DFT results

crystal	space group	theory	lowest optical phonon at the zone centre (negative if imaginary) [cm⁻¹]
WNbSi2	Immm	GGA-PBEsol	-127.9
niobium phosphide (NbP)	I41md	optB88-vdW	173.8
anti-NiAs-type niobium nitride	-	GGA-PBEsol	179.7
TaGa	P4/mmm	GGA-PBE	107.8
Zn3SeTe2	Imm2	MACE-MPA-0 (machine-learned potential)	55.02
CaFCl	F-43m	DFT-LDA	136.2
Co3PdSi8	C2/m	PET-OMat-S (machine-learned potential)	78.43
gamma-TiAl	P4/mmm	GGA-PBEsol	272.1
In2AlN2As	Imm2	MACE-MPA-0 (machine-learned potential)	95.37
AgCu2Al	R-3m	EAM (force field)	49.83
TaIrCoAl	P4mm	SevenNet-0 (machine-learned potential)	77.10
PbAs	P-6m2	GGA-PBEsol	31.41